[r²SCAN] K₂BiAuO₄ (space group P1̄): K_0 = 32 GPa
[r²SCAN] Sc2SnH2 (space group I4/mmm): K_0 = 87 GPa